Computed values

Compound	Symmetry	Case	Functional	Remark	Electron effective mass [m0]
C₆H₁₀Br₂HgN₂S₄	P1̄	P = 1.5 GPa	r2SCAN+D3(BJ)	-	2.15
α-TeO₂	-	-	HSE06 hybrid DFT	-	0.94
CBr2Se4	Pna21	-	rVV10	-	0.45
Cs₄Mg₂Cd₂Sb₃As	Fmm2	-	MS-B86bl	-	0.18
K₄F₃Br	Pmmm	-	DFT (PBEsol)	-	0.49
WMo₃Se₈	P6̄m2	under biaxial strain of -3% in the (0001) plane, other dimensions fixed	DFT-LDA	-	0.43
PbMgSn₂SeS₃	Cm	-	DFT (PBEsol)	doubtful: the gap is so narrow that the bands may be inverted	0.28
baddeleyite-type TaNO	-	P = 15 GPa	HSE06 hybrid DFT	-	0.74